LDA gives the R8 germanium(11-20) surface (17.5 Å film, hydrogen-capped) (remark: doubtful: it includes the strain energy of another functional's geometry) a surface formation energy with respect to the bulk and H2 molecules of 0.169 J/m².
SevenNet-l3i5 (machine-learned potential) gives the monoclinic SiGe(001) surface in C2/m, No. 12 (20.1 Å film, hydrogen-capped) a surface formation energy with respect to the bulk and H2 molecules of 0.482 J/m².
PET-OMat-S (machine-learned potential) gives a (110)-oriented surface of gray tin (elemental tin) (14.1 Å film, hydrogen-capped) a surface formation energy with respect to the bulk and H2 molecules of 0.414 J/m².
r2SCAN predicts that the trigonal SnGe(10-10) surface in P-3m1, No. 164 (3.7 Å film, hydrogen-capped) has a surface formation energy with respect to the bulk and H2 molecules of 0.279 J/m².